Calculated properties

SrHSBr [P63mc, no. 186] | DFT-PBEsol | formation energy per atom -1.45 eV atom⁻¹
Ba2IrCuS6 [I4/m, no. 87] | MACE-MPA-0 (machine-learned potential) | formation energy per atom -0.88 eV atom⁻¹
Ni7PdAu6Al2 [C2, no. 5] | PET-OMat-S (machine-learned potential) | isotropic shear modulus μ (Hill approximation) 43.03 GPa | modulus of elasticity (Hill average) 118.5 GPa | highest Γ-point phonon frequency of the simulation cell 285.5 cm^-1 | Pd4Au3Al–Ni4Au3Al mixing energy (I4/mmm endmembers as reference) 9.407 meV per atom | Poisson's ratio from the Hill-averaged bulk and shear moduli 0.378 | isotropic aggregate V_P 4.107 km/s
(10-11)-oriented Ba2N surface [R-3m, no. 166], 16.8-Å-thick slab | DFT-HSE06 (remark: doubtful) | WF 1.98 eV
La6NbO12 [R-3, no. 148], Sr_La, 1-in-12 replacement | vdW-DF3-opt1 (remark: doubtful: the average over energy may be far from the value at the Fermi level itself, and can even change the other way) | N(E) within ~0.4 eV of E_F 0.910 states/eV per atom
TiV2Si6 [C222, no. 21] | r2SCAN+rVV10 | N(E) within ~0.4 eV of E_F 0.348 states/eV per atom
VWRu, (100) film, approximately 8 Å thick, with Os on the outermost Ru sites | DFT-r2SCAN | theoretical energy band gap 0.00 eV
IrCo5Al6 [C2/m, no. 12] | WC | N(E) within ~0.4 eV of E_F 0.460 states/eV per atom
(1 1 0)-oriented Ti4FeRh surface [P4/mmm, no. 123], 6.4-Å-thick slab | PET-OMat-S (machine-learned potential) | surface energy γ 1.86 J/m2
In2BiSe4 [Imma], Ge substituting for In (6-fold site), 1 in 8 | DFT-r2SCAN | N(E) within ~0.4 eV of E_F 0.210 states/eV per atom
Ti3B3N [Cmcm, no. 63] | DFT-PBEsol | elastic-constant Debye temperature T_D 981.7 K
GeS2 [Pc, no. 7], Pb_Ge (site 1 of 6), 1-in-12 replacement | DFT-PBEsol | a-axis lattice constant 6.802 Å | cell length b 22.62 Å | lattice constant c 6.968 Å | mean dopant-site bond length (CN = 4) 2.499 Å | change in cell volume per atom 2.079 %
(1 1 0)-oriented Mg4AgIn5 surface [P4/mmm, no. 123], 9.1-Å-thick slab | DFT-HSE06 | WF 4.04 eV
3R-WS2 [R3m], sheet, 2 layers | GW (G0W0@r2SCAN) | theoretical min. direct gap 2.598 eV; vs experimental value: bulk WS2 (3R, R3m): smallest direct gap 2.06 eV (77 K, A exciton transition energy, exciton binding not added)
(1 0 0)-oriented orthorhombic Pt3Si surface, 5.5-Å-thick slab | DFT-r2SCAN | average nearest-neighbor distance ⟨d_NN⟩ 2.331 Å | height difference between the highest and lowest nuclei in the film 4.426 Å | minimum distance between any two atoms 2.274 Å
La3PdCu3 [Imm2, no. 44], neutral V_Cu (next to 2 Cu), 35-atom supercell | DFT-PBEsol | N(E) within ~0.4 eV of E_F 0.882 states/eV per atom
MoSi2-type Cr2Al, Cd_Al, 1-in-9 replacement | DFT-HSE06 | N(E) within ~0.4 eV of E_F 0.466 states/eV per atom
Nb3C2 [R-3c, no. 167] | DFT-r2SCAN | N(E) within ~0.4 eV of E_F 0.421 states/eV per atom
MgV2O4 [I41/amd, no. 141], In_Mg, 1-in-4 replacement | r2SCAN+D3(BJ) (remark: not the ground state) | substitution energy 3.52 eV
hexagonal VB2, Ta_V, 1-in-8 replacement | DFT-HSE06 | N(E) within ~0.4 eV of E_F 0.287 states/eV per atom
Ca2Zn2In [P4/mbm, no. 127], Sn_In, 1-in-6 replacement | DFT-HSE06 | N(E) within ~0.4 eV of E_F 0.474 states/eV per atom
ZrTiPd2Cu2In2 [P-4m2, no. 115], Hf_Zr, 1-in-4 replacement | DFT-PBEsol | N(E) within ~0.4 eV of E_F 0.460 states/eV per atom
V2AlC, (11-20) film, about 7 Å thick (on the ordered crystal's own axes) | DFT-r2SCAN | N(E) within ~0.2 eV of E_F 0.626 states/eV per atom
(1 1 0)-oriented SrAg2GeS4 surface [Pmn21, no. 31], 10.6-Å-thick slab | r2SCAN+rVV10 | surface energy γ 0.40 J/m2